Within r²SCAN+SOC, neutral V_Cu (next to 8 Au and 6 Cu) in Al1 Au5 Cu4 (space group P4/mmm) (supercell of 40 atoms) is found to have a density of states within about 0.4 eV of the Fermi energy of 0.281 states/eV per atom. Within PBEsol, Br2 Cs2 I4 Nb1 (space group I4/mmm) is found to have a density of states within about 0.4 eV of the Fermi energy of 0.750 states/eV per atom.